MnMg2In in Fm-3m; PW91; V/N: 19.9 A^3/atom